DFT results

tetragonal MoNb4 (No. 87) by PET-OMAD-S (machine-learned potential) -> cell volume per atom 17.1 Å3/atom
ScInSb2Se2Te4 (Pm) by r2SCAN+D3(BJ) -> density of states N(E) averaged over approximately EF ± 0.2 eV 0.072 states/eV per atom